HgCd2F6 [I4/mmm]
functional: DFT-HSE06
calculated least direct gap: 4.01 eV
density: 7.31 g/cm³
energy above competing phases: 2 meV/atom

Co<sub>2</sub>Y [I4<sub>1</sub>/amd]
functional: r2SCAN with spin-orbit coupling, self-consistent
self-consistent anisotropy constant K in r2SCAN: 0.53 MJ/m³
self-consistent anisotropy energy per magnetic atom in r2SCAN: 0.085 meV

IIrTh [P-3m1]
functional: r2SCAN+rVV10
density: 9.99 g/cm³
energy above competing phases: 30 meV/atom
cohesive energy: 6.25 eV/atom

PbBiTe4 [P-3m1], start: r²SCAN
functional: GW (G0W0 from r2SCAN)
calculated band gap: 0.79 eV

B<sub>4</sub>HfMn<sub>2</sub> [Immm]
functional: DFT-r2SCAN
calculated band gap: 0.00 eV

AsClMnNa<sub>2</sub> [P4/nmm]
functional: DFT-PBE
volume: 21.7 Å³ per atom

Fe<sub>5</sub>Na<sub>2</sub>O<sub>8</sub> [P-4]
functional: DFT-HSE06
band gap by HSE06: 1.75 eV

BeThF6 [I-4]
functional: DFT-r2SCAN
density: 4.75 g/cm³
energy above competing phases: 55 meV/atom
cohesive energy: 5.91 eV/atom

CsInS<sub>4</sub>Sn [P2<sub>1</sub>/m]
functional: DFT-PBE
formation energy: -0.74 eV per atom

CaFe<sub>2</sub>O<sub>4</sub> [Fd-3m]
functional: r2SCAN+U
volume: 12.2 Å³ per atom

ordered Mg<sub>0.75</sub>Cd<sub>0.25</sub>S [Pmn2<sub>1</sub>], compare: mixture
functional: DFT-PBE
volume in PBE: 23.79 Å³ per atom
formation energy in PBE: -1.243 eV per atom

CsSrBrCl2 [Cmcm]
functional: r2SCAN+rVV10
formation energy: -2.55 eV per atom